Computed values

formula	system	functional	mean electron effective mass [electron masses]
In4TeSeS2	sheet, -1% uniaxial strain in its plane, at right angles to a shortest lattice vector	DFT (PBEsol)	0.21